Computed values

| Formula | Symmetry | Functional | E_f [eV atom⁻¹] |
|---|---|---|---|
| Sr10MnRu4O20 | I4/m | DFT-r2SCAN | -2.44 |
| BaPdS2 | Cmcm | DFT-r2SCAN | -1.44 |
| CdZn11Mo12O48 | C2 | r2SCANh | -1.96 |
| Fe3GaSi2 | P-3m1 | DFT-r2SCAN | -0.11 |
| Mg3PaN4 | P2/c | DFT-r2SCAN | -1.15 |
| In3Al8BiP12 | P1 | DFT-r2SCAN | -0.53 |
| La2Y3Ru2 | C2/c | DFT-r2SCAN | -0.33 |
| BaNdInO4 | P2_1/c | DFT-r2SCAN | -2.80 |
| Sillén-type BaBiO2Br | - | DFT-r2SCAN | -2.15 |
| HgIn | R-3m | r2SCAN+rVV10 | -0.03 |
| ScWO4 | P-1 | HSE06+D3 | -2.73 |
| Bi2MgSnO6 | R3 | DFT-HSE06 | -1.59 |